Calculated properties

When a defect pair of fluorine on the nitrogen site and iron on the gallium site in gallium nitride GaN (charge +2, spin 5/2, about Cs symmetry, nucleus: Ga with 4 N at 1.93 to 1.96 Å, 3.2 Å from the atom with the most spin, mean of 2 alike, the higher in isotropic coupling's size of 2 such) is calculated with r2SCAN on HSE06 geometries, the quadrupole coupling eQVzz/h of ⁶⁹Ga is -7.30 MHz and the net spin on the atom (in its Voronoi cell) is 0.014 electrons.
We ran HSE06 on a defect pair of germanium on the gallium site and titanium on the gallium site in β-Ga2O3 (C2/m, no. 12) (charge +1, spin 1/2, on the Ga site with 4 O at a mean 1.84 Å and the Ga site with 6 O at a mean 2.00 Å, about C1 symmetry, nucleus: Ga with 6 O at 1.93 to 2.04 Å, 3.11 Å from the atom with the most spin) and found that its quadrupole coupling eQVzz/h of ⁶⁹Ga is 14.7 MHz, its field-gradient asymmetry η is 0.07, its net spin on the atom (in its Voronoi cell) is 0.004 electrons, its net s spin on the atom (in its PAW sphere) is 0.004 electrons, its net p spin on the atom (in its PAW sphere) is 0.001 electrons and its net d spin on the atom (in its PAW sphere) is 0.001 electrons.